Simulation summary

mBEEF predicts that a neutral As vacancy defect in Ti6AuAs2 (titanium gold arsenide) in P31m, #157 (supercell of 27 atoms) has a density of states N(E) averaged over approximately E_F ± 0.4 eV of 0.971 states/eV per atom. PET-MAD-S 1.6 (machine-learned potential) gives a neutral Mo-on-Si antisite (next to 1 Mo, 5 Si and 4 Zr) in Zr2MoSi6 (zirconium molybdenum silicide) in C222, #21 (36-atom cell, μ_i = μ_i(pure element)) an E_form of 1.82 eV. DFT-HSE06 predicts that NbCoTe2 in P3m1 has a theoretical largest energy gap near the Fermi level of 0.849 eV and a theoretical E_LUMO − E_HOMO of 0.849 eV. r²SCAN+SOC predicts that a (110)-oriented surface of Nb-In compound Nb5In in P4/mmm, #123 (9.6 Å slab) has a theoretical bandgap of 0.00 eV. DFT (LDA) gives the (100) surface of Ta2InSe2S2 in Imm2 (5.1 Å film) (remark: doubtful: it includes the strain energy of another functional's geometry) a specific surface energy of 1.12 J m⁻². DFT-PBEsol predicts that Mn substituting for Mg (next to 3 Al, 3 Ir, 4 Mg and 1 Pt) in Mg4IrPtAl2 in P-6m2 (1 in 16) has a unit-cell parameter a of 4.330 Å, a c-axis lattice parameter of 8.522 Å, a mean dopant–neighbour distance over the 11 closest atoms of 2.772 Å and a relative variation of the volume per atom of -0.733 %. WC gives the (11-20) surface of KVSe2 in P63/mmc (3.5 Å film) a net magnetization of 0.50 μB per atom. vdW-DF3-opt1 gives a (11-20)-oriented surface of In3Se (indium selenide) in R-3m, #166 (7.8 Å slab) a WF of 4.15 eV. AM05 gives Ga3Al10Zn2P6As9 in Cm, #8 (distant dopant pair) (remark: doubtful: it includes the strain energy of another functional's geometry) an E(pair) − E(isolated defects) of 0.045 eV. HSE12 predicts that the (110) surface of ScPdIn2 in C2/m (9.0 Å film) has a WF of 3.93 eV. PBEsol+D3(BJ) gives AlB2P2As (100) in I-4m2, #119 (3.4 Å slab) an electron affinity χ of 3.90 eV. DFT-r2SCAN gives substitutional S on the O site (3-fold site) in PdAgO3 (palladium silver oxide) in Cmmm, #65 (on 1 of 18 sublattice sites) a unit-cell parameter a of 7.320 Å, a cell parameter along the b axis of 10.61 Å, a c-axis lattice parameter of 3.125 Å, a mean dopant–neighbour distance over the 3 closest atoms of 2.240 Å and a relative variation of the volume per atom of 3.094 %. DFT-HSE06 predicts that a slab cut parallel to the (11-20) plane of V3PO7 (~8 Å thick, indexed on the ordered crystal's axes, outermost V replaced by Ti) has a maximum spin magnetic moment on a single atom of 2.194 Bohr magnetons. TM gives substitutional Hg on the In site in Mg-In-Ga compound MgIn2Ga2 in P4/mbm, #127 (on 1 of 12 sublattice sites) a density of states N(E) averaged over approximately E_F ± 0.4 eV of 0.447 states/eV per atom. r²SCAN+rVV10 gives Cr substituting for Sn in L12 Ni3Sn in Pm-3m (1 in 8) a density of states N(E) averaged over approximately E_F ± 0.4 eV of 0.842 states/eV per atom and a maximum spin magnetic moment on a single atom of 2.507 Bohr magnetons. r²SCAN+rVV10 predicts that WMo2VTe8 (tungsten molybdenum vanadium telluride) in P3m1, #156 has a theoretical E_LUMO − E_HOMO of 0.107 eV. sX-LDA gives Ga3AlBAs5 (010) in Cm, #8 (3.9 Å slab) a theoretical minimum direct energy gap of 2.188 eV. r²SCAN+SOC predicts that substitutional Ti on the vanadium site in V6WSi (vanadium tungsten silicide) in Pm-3, #200 (on 1 of 24 sublattice sites) has a density of states N(E) averaged over approximately E_F ± 0.4 eV of 0.910 states/eV per atom. SOGGA predicts that a (010) film of La2YRhPd2Sn3 (about 13 Å thick ({10-10} on the underlying hexagonal axes), with Lu for the outermost La) has a theoretical bandgap of 0.00 eV. DFT-r2SCAN predicts that a (100)-oriented surface of SrLaGaO4 (strontium lanthanum gallate) in I4mm, #107 (7.7 Å slab) has a theoretical bandgap of 3.30 eV. PET-OMat-S (machine-learned potential) predicts that Ta4Nb in I4/m has a C44 of 28.46 GPa, a polycrystalline Poisson's ratio ν (Hill average) of 0.423, a polycrystalline longitudinal sound velocity of 3.884 km s⁻¹, a transverse elastic wave velocity in the polycrystal of 1.422 km s⁻¹ and a Debye temperature from elastic constants of 182.5 K. DFT-HSE06 gives Cs2Hg3Sn2S8 (cesium mercury tin sulfide) in P-1, #2 a compression modulus of 9 GPa. HSEsol gives a two-dimensional (2D) nanosheet of NpSe3 (neptunium selenide) in P21/m, #11 (1L) a net magnetization of 0.75 μB per atom. WC gives WRh3 in P63/mmc a density of states N(E) averaged over approximately E_F ± 0.4 eV of 0.717 states/eV per atom.